First-principles data

## β-Si3N4(0001) with 6.0 NH2 and 6.0 NH per nm², etch step (*N)2(*NH)Ge(NH2) + HCl(g) → (*N)2(*NH)GeCl + NH3(g) (HCl replacing NH2; Ge in place of the reacting Si atom), 1.50 nm² cell
rev-vdW-DF2//r2SCAN+rVV10 results
remark: r2SCAN+rVV10 missed its lab check on barriers; a higher saddle may lie on the way; the saddle covers only a later part of the step; the saddle covers only part of the step
reverse barrier height measured from the adsorbed product state: 1.07 eV

## elementary step CH3OH* → CH2OH* + H* on PF3-covered Rh(111) with 3.0 preadsorbed PF3 per nm², slab area 1.01 × 10⁻¹⁴ cm² per cell
RPBE//rev-vdW-DF2 results
remark: not checked against measurements
energy of reaction with all species adsorbed separately: 0.14 eV

## bare θ-TaN(0001), Ta termination, ordered monolayer of the carboxylic acid C19H38O2 (R-COOH → RCOO* + ½ H2, R = octadecyl), grafting density 4.48 molecules/nm², 1 per simulation cell
r2SCAN+rVV10 on rev-vdW-DF2 geometries results
remark: not checked against measurements
Φ_bare: 5.25 eV

## amorphous InGa3Zn2O8 with an amorphous HfO2 overlayer, added Sn atom (bonded to 6 O at 1.92 to 2.28 Å; 2.3 Å into the amorphous InGa3Zn2O8 from the interface) at Sn on Ga's site with added H (charge +2; 2.3 Å into the amorphous InGa3Zn2O8 from the interface) in a stack
hybrid DFT (HSE06) results
remark: one small model of the interface; includes a wider rearrangement of the stack; atoms move off their sites
IAO atomic charge of tin in the electronic ground state: 1.75 e

## hafnium zirconate in Pc, Al(Zr)–W(Hf) pair, polar orthorhombic phase, Hf and Zr in alternate (001) planes, charge -1, spin 1, about C1 symmetry, nucleus: Zr with 7 O at 2.04 to 2.28 Å, 3.46 Å from the atom with the most spin
PBEsol on HSE06 geometries results
remark: hardly checked against measurements for such a metal; the isotropic part lacks core polarization
axial hyperfine parameter b of ⁹¹Zr (defined by A∥ = a + 2b): -0.32 MHz

## (10-10) surface of AlN with one OH group bonded to each outermost aluminum and one hydrogen atom to each outermost nitrogen, band of the Al-O stretch of OH bonded to Al (mixed with the motion of the slab's own bonds; one mode per cell) at the reacting site after the step O-H* + Hf(NMe2)4 → O-Hf(NMe2)3* + HNMe2, computational cell 0.9 nm² in area
r2SCAN+rVV10 results
remark: noisy force constants; the product may have lower forms
k_∥ (Cartesian, interatomic, along the bond): 19.1 eV/Å²
fraction of the band's vibrational character from the assigned motion: 78 %

## gaseous ZrCl3(O2CH), name: trichloro(formato)zirconium
CCSD(T)//ωB97X-D3(BJ) results
remark: not checked against measurements
vertical ionisation energy (VIE): 11.61 eV
adiabatic ionization energy: 10.69 eV
vertical EA: 0.94 eV
EA_ad: 1.42 eV
vertical detachment energy of the anion: 1.92 eV

## 4H-carborundum, P(C)–C(i) pair, C k-site, spin moment 0 μB at q = +3, 1 μB at q = +2, not the ground-state structure at q = +3 but a metastable one
hybrid DFT (HSE06) results
remark: it has rearranged away from the named sites; the pair isn't bound at some charges
trap level E_t − E_v (+3/+2): 0.35 eV
trap depth E_c − E_t (+3/+2): 2.79 eV

## magnesium monoxide, Al(Mg)–Li(Mg) pair, lowest-energy structure taken separately for each charge
DD-r2SCAN results
remark: not checked against measurements
relaxation volume at charge +1, Fermi level at the top of the valence band: -3.0 Å3
relaxation volume (charge state +1, electron reservoir at the CBM): 7.4 Å3

## bare CoSi2(111), ending in a Si-Co-Si trilayer, ordered monolayer of the carboxylic acid C9H18O2 (R-COOH → RCOO* + ½ H2, R = octyl), 4.1 molecules per nm², 2 per cell
r2SCAN+rVV10 on rev-vdW-DF2 geometries results
remark: not checked against measurements
energy of reaction per attached molecule starting from the unfunctionalised substrate and the gas (negative if downhill): -2.05 eV
Φ_bare: 5.34 eV

## wurtzite GaN in P63mc, Pt on Ga's site, charge +1, spin 1, about Cs symmetry, nucleus: Ga with 4 N at 1.93 to 1.99 Å, 3.24 Å from the atom with the most spin, mean of 2 alike
DD-PBE0 on HSE06 geometries results
remark: the ground state is unsure
C_Q(⁶⁹Ga): 15.8 MHz
Voronoi spin population of the atom: 0.007 electrons

## clean Ru(0001), band of the up-and-down vibration of H bonded to three Ru (2 modes per cell) at the reacting site after the step SiH2Cl* → SiH2* + Cl* (earlier: SiH2Cl2 dissociates at its bond to Cl), computational cell 1.0 nm² in area
DFT (PBEsol) results
remark: such values missed their lab check in r2SCAN+rVV10; two H had left the Si atom beforehand, which the equation doesn't show; the product may have lower forms
harmonic vibrational frequency (intensity-weighted average): 1168 cm-1

## hydroxylated α-cristobalite SiO2(101) surface with a single-silanol density of 4.9 OH/nm², etch step (*O)3Si(OH) + HF(g) + NH3(g) → (*O)2SiF(OH) + *OH + NH3(g) (HF breaking the Si-O back bond, with NH3 as the proton's relay), periodic surface cell, 1.63 nm² in area
rev-vdW-DF2//r2SCAN+rVV10 results
remark: r2SCAN+rVV10 missed its lab check on barriers; a barrierless path may exist; a higher saddle may lie on the way; the saddle covers only a later part of the step
E_TS relative to the separated reactants: -0.51 eV

## zinc-blende SiGe, Fe(Si), an ordered alloy, charge 0, spin 2, about C3v symmetry, nucleus: Ge with 3 Si at 2.38 to 2.41 Å and 1 Fe at 2.43 Å, 2.43 Å from the atom with the most spin, mean of 3 alike
hybrid DFT (HSE06) results
remark: the isotropic part lacks core polarization
⁷³Ge Fermi contact hyperfine interaction: -6.44 MHz
⁷³Ge dipolar hyperfine constant T (A∥ = a_iso + 2T): -0.95 MHz

## acid dissociation [Ba(C2O4)(H2O)8] ⇌ [Ba(C2O4)(OH)(H2O)6]⁻ + H2O + H⁺ in aqueous solution, ligand, in any protonation state: oxalate
PBE0-D3(BJ)/SMD//B3LYP-D4 with 12 explicit outer waters results
remark: the same calculation in ωB97M-V/SMD missed its lab check; the method's mean absolute error on like measurements is 2.2 log units
pKa value at 25 °C: 12.8

## Cl-doped amorphous Ga-Zn-O (one Cl_O, Ga:Zn = 1:5), at the oxygen site with four zinc nearest neighbours at 1.82, 2.05, 2.12 and 2.18 Å prior to defect formation
DD-PBE0 results
remark: a learned potential made the glass; not checked against measurements; one site in one model; includes a lasting rearrangement of the glass
energy of reaction of ½Cl2 with the oxygen vacancy of charge 0 to give a filled site of charge +1 (Fermi level at the bottom of the conduction band, negative if energetically favourable): -2.43 eV
energy of reaction of ½Cl2 with the oxygen vacancy of charge +2 to give a filled site of charge +1 (Fermi level at the bottom of the conduction band, negative if energetically favourable): -3.79 eV

## bixbyite In2O3(111) hydroxylated with 3.4 bridging OH nm⁻², etch step *In + *OH + HF(g) + NH3(g) → *In-F + H2O(g) + NH3(g) (HF turning OH into H2O, with NH3 as the proton's relay), simulation box with 1.78 nm² in-plane area
RPBE//r2SCAN+rVV10 results
remark: not checked against measurements; a higher saddle may lie on the way; the barrier may be largely the molecule's release from another site; the saddle covers only a later part of the step
barrier height ΔE‡ above the adsorbed pre-reaction complex: 0.21 eV
E_TS (relative to separated reactants): -0.87 eV

## decomposition of surface-bound SiHOC(CH3)(CHC(CH3)(O)) to adsorbed acetylacetonate and adsorbed SiH on iridium (100), acac: acetylacetonate
harmonic transition-state theory on rev-vdW-DF2 results
remark: this method missed its lab check on barriers
log10 of the forward rate constant in s⁻¹ at 200 °C: 9.8
log10 of the forward rate constant in s⁻¹ at 300 °C: 10.4
log10 of the forward rate constant in s⁻¹ at 400 °C: 10.7
log10 of the reverse rate coefficient in s⁻¹ per surface site at 300 °C, for unit coverages of the reacting species: 5.4

## near-interface Si dangling bond backed by three O, SiO2 on Si0.75Ge0.25(001) strained to Si, 3.6 Å into the amorphous SiO2 from interface 2, total charge 0, reaction: Si• + H2S → Si-SH + H
HISS + transition-state theory with a kT/h prefactor results
remark: one path at one site in one model; not checked against measurements
log10 of the backward rate constant in s⁻¹, including ZPE correction, at 125 °C: 10.0
log10 of the backward rate constant in s⁻¹, including ZPE correction, at 400 °C: 11.4

## W(110) with a terrace I coverage of 0.9 nm⁻², etch step *W + *I → WI(g) (the W is an adatom, and takes I from the terrace), periodic surface cell, 1.13 nm² in area
rev-vdW-DF2//r2SCAN+rVV10 results
remark: not checked against measurements; a higher saddle may lie on the way; the open-shell product is less sure; the saddle may be that of another motion
E_a,overall (largest rise from any state to a later one, incl. desorption): 7.84 eV

## polar orthorhombic hafnium(IV) oxide in Pca21, Ti(Hf), charge -1, spin 1/2, about C1 symmetry, nucleus: Hf with 7 O at 2.05 to 2.29 Å, 3.37 Å from the atom with the most spin
PBEsol on HSE06 geometries results
remark: the electron may be partly the host's own
Voronoi spin population of the atom: 0.006 electrons

## amorphous In-Ga-Zn oxide (In:Ga:Zn = 1:3:2), O atom (bonded to 3 Ga; 3.36 Å from the defect) at an O vacancy (charge +2; the missing O was bonded to 2 Ga; nearest metals Ga at 1.6 Å, Ga at 2.7 Å, Zn at 2.8 Å, Ga at 3.1 Å and In at 3.5 Å)
LAK on r2SCAN geometries results
remark: such values missed their lab check; a learned potential made the glass; includes a lasting rearrangement of the glass
¹⁷O quadrupolar coupling constant C_Q: 6.04 MHz

## one Se atom on free-standing monolayer h-BN with a four-atom hole (one N and its three neighbours) whose 6 rim atoms are replaced by O
RPBE-D3(0) on r2SCAN+rVV10 geometries results
remark: r2SCAN+rVV10 missed the one such barrier measured; partly strain, at r2SCAN+rVV10's lattice constant
energy of the penetration transition state with respect to the isolated atom: 1.48 eV
relative energy of the penetration transition state, pristine-sheet adatom reference: 1.89 eV

## heavily doped GaP (F-43m) with 3.12% substitution of Ga by Si ([Si] = 7.7×10²⁰ cm⁻³), periodic neutral impurities, r2SCAN lattice of the undoped host, spin-orbit coupling neglected
TASK on r2SCAN geometries results
remark: the same calculation in HSE06 missed its lab check
calculated ΔE_g on doping (host-like band edges): -0.082 eV